First-principles data

HfZnO$_{3}$ in R3c by GGA-PBE -> harmonic mean of the directional hole effective masses 2.298 m0
Al$_{4}$P$_{3}$As in Cm by GGA-PBE -> harmonic mean of the directional hole effective masses 0.318 m0